DFT results

When a neutral Rb vacancy in RbKH2 (space group R-3m) (28-atom cell) is calculated with DFT (LDA), the computed largest gap near EF is 2.854 eV and the computed ε(lowest unoccupied) − ε(highest occupied) is 0.000 eV. When monoclinic Sn₂Pb₃Ge₅ (space group C2) is calculated with DFT-PBEsol, the mean Pb–neighbor distance (4 nearest neighbors) is 2.732 Å. We ran DFT-PBE on tetragonal ordered BaHf₀.₅Zr₀.₅O₃ (space group P4/mmm) and found that its bulk modulus B is 154 GPa. We ran DFT-r2SCAN on the (100) surface plane of monoclinic TaWGe₂Si₂ (space group C2/m) (16.4 Å thick film) and found that its average DOS within approximately ±0.2 eV of the Fermi level is 0.449 states/eV per atom.